- CuAgGa4As2Te4 (space group C222): HSE average distance d<sub>avg</sub> from Ag to the 4 nearest atoms 2.733 angstrom
- Yb<sub>2</sub>AgRu<sub>3</sub>Si<sub>4</sub> (space group C222, #21): r²SCAN average distance d<sub>avg</sub> from Ag to the 4 nearest atoms 2.509 angstrom
- Rb<sub>2</sub>Ag<sub>2</sub>ThO<sub>4</sub> (space group C2/m, #12): HSE average distance d<sub>avg</sub> from Ag to the 4 nearest atoms 2.585 angstrom
- CuAgWS<sub>4</sub> (space group I222, #23): r²SCAN+rVV10 average distance d<sub>avg</sub> from Ag to the 4 nearest atoms 2.534 angstrom
- AgAlSeTe (space group Cc, #9): HSE average distance d<sub>avg</sub> from Ag to the 4 nearest atoms 2.746 angstrom
- LiAgPbSnS<sub>2</sub>Se<sub>2</sub> (space group P1, #1): r²SCAN average distance d<sub>avg</sub> from Ag to the 4 nearest atoms 2.659 angstrom
- AgAuGa<sub>2</sub>Te<sub>4</sub> (space group P1, #1): GGA-PBEsol average distance d<sub>avg</sub> from Ag to the 4 nearest atoms 2.712 angstrom